First-principles data

OH/m-ZrO2(-111) (clean surface), molecular adsorption, coverage 0.75 nm⁻² by r2SCAN+rVV10 → shortest O(adsorbate)-Zr(surface) bond length 2.17 Å, largest Δr(O–H) upon adsorption -0.009 Å